Calculated properties

When HfCoPdIn (F-43m) is calculated with DFT-PBEsol, the lattice constant a is 6.343 Å, the density is 11.94 g/cm³ and the mean distance to the nearest neighbour is 2.747 Å.